First-principles data

r2SCAN+rVV10 run on unpassivated germanium (100) in the p(2×2) tilted-dimer structure, surface Ge atom (bonded to 3 Ge, and to C of the adsorbate; 0.4 Å below the adsorbate-free surface's top heavy atom; one of 2 alike) beside the adsorbed product of the step InMe2* → InMe* + Me* (earlier: InMe3 dissociates at its bond to Me), coverage 0.78 per nm² (remark: the product may have lower forms) finished: shortest Ge–Ge bond = 2.44 Å, max. Ge-Ge bond distance = 2.52 Å, r(Ge_surf–C_ads) = 1.97 Å
DFT-PBEsol run on Zn-Ti co-doped wurtzite AlN with 16.7% Zn and 16.7% Ti on the cation sites, (0001) film at -3% biaxial strain, one quasi-random Al32Zn8Ti8N48 cell, uniform polarization reversal through the layered hexagonal structure (remark: the same calculation in r2SCAN+rVV10 missed its lab check; real films switch at far lower fields) finished: ideal coercive field from the steepest point of the switching energy profile, forward = 41.7 MV/cm, E_c,int from the path's maximum slope, backward direction = 40.2 MV/cm
LDA on r2SCAN+rVV10 geometries run on short-circuited TiN(111)/wz-Al0.67Sc0.33N(0001)/TiN(111) heterostructure with each electrode terminated by its Ti plane, 8 cation planes thick, ordered alloy with zigzag chains of the rarer cation, rock-salt TiN strained to fit the film, abrupt single-domain model, polarized from bottom to top, with one N vacancy in the layer of cation plane 4 from the bottom, one per 55 Å², neutral cell (remark: not checked against measurements; the electrode is strained by up to 5.6%) finished: E_f(vacancy) (vs. N2 at 0 K, uncorrected) = 4.88 eV
RPBE//r2SCAN+rVV10 run on Si(100)-(2×1) passivated with one I per dimer atom (two per dimer), etch step (*Si)2(*SiI)SiI + Br(g) → (*Si)2SiIBr + *SiI• (Br• breaking the Si-Si dimer bond), 1.18 nm² cell (remark: not checked against measurements; a ligand bridges two atoms, which the equation doesn't show; includes the strain of a crowded layer; without the halogen atom's spin-orbit coupling) finished: E(product) − E(separated reactants) = 1.10 eV
rev-vdW-DF2 with HSE06 band edges run on magnesium aluminium oxide spinel (Fd-3m, No. 227), Nb-on-Mg substitution (Nb_{Mg}), with the pure elements as reservoirs (remark: not checked against measurements) finished: formation energy with the Fermi level at midgap = 3.69 eV, defect charge state q (E_F at midgap) = 2 e
LAK on r2SCAN geometries run on amorphous GaZnO_x (Ga/Zn = 1/1), Zn atom (bonded to 4 O; 3.61 Å from the defect) at an O vacancy (charge +2; the missing O was bonded to 3 Ga; nearest metals Ga at 1.8 Å, Ga at 1.8 Å, Ga at 2.3 Å, Zn at 3.3 Å and Zn at 3.4 Å) (remark: such values missed their lab check; a learned potential made the glass; includes a lasting rearrangement of the glass; the sign means little, as η is near 1) finished: ⁶⁷Zn quadrupole coupling constant (C_Q) = 21.9 MHz
LAK on r2SCAN geometries run on cubic SrTiO3 (Pm-3m) with Nb at 12.5% of the Ti positions and a dopant density of 2.1 × 10²¹ /cm³, periodic array of neutral dopants, at the undoped r2SCAN lattice, no spin-orbit coupling (remark: not checked against measurements) finished: calculated forbidden energy gap of the dopant-free host = 2.488 eV
BEEF-vdW on rev-vdW-DF2 geometries run on bare W(110), ordered monolayer of C6H6O (R-OH → RO* + ½ H2, R = phenyl), 4.04 molecules per nm², 2 per cell (remark: not checked against measurements; a ring has leant over, and binds through its carbons) finished: energy change per molecule on reaction of the gas with the uncoated surface (negative if energy is released) = -1.58 eV